Computed values

Formula & Symmetry & Case & Theory & Result \\
\hline
AuZn2Sn2 & Ccc2 & uniaxial strain ∥ [010]: +0.75% & PBE+D3(BJ) & average DOS within approximately ±0.2 eV of the Fermi level 0.389 states/eV per atom \\
ordered Re3Si0.5Ge0.5C & P4/mmm & - & PBE & average DOS within approximately ±0.2 eV of the Fermi level 0.961 states/eV per atom \\
La2FeNiGa4 & Amm2 & (001)-plane biaxial strain: +2.4% & vdW-DF-C09 & average DOS within approximately ±0.2 eV of the Fermi level 0.763 states/eV per atom; spin polarization P close to the Fermi level -6.04 %; largest atomic spin magnetic moment 2.049 μB \\
CoTe2 & P63/mmc & - & rev-vdW-DF2 & average DOS within approximately ±0.2 eV of the Fermi level 0.721 states/eV per atom \\